Computed values

Formula	Space group	System	Theory	Eg (paramagnetic, frontier-band DMFT) [eV]	Persistent on-site moment m_loc with the frontier bands treated in DMFT [μ_B]
MgMoO3	#9	bands: r2scan, kelvin: 600	r2SCAN+DMFT on the frontier bands at 600 K, paramagnetic	1.5	2
AcTiO3	#62	bands: r2scan, kelvin: 600	r2SCAN+DMFT on the frontier bands at 600 K, paramagnetic	1.2	1
ZnV2O4	#88	bands: r2scan, kelvin: 600	r2SCAN+DMFT on the frontier bands at 600 K, paramagnetic	1.7	2
AlMoO3	P21/m	-	r2SCAN+DMFT on the frontier bands at 600 K, paramagnetic	3.3	2.9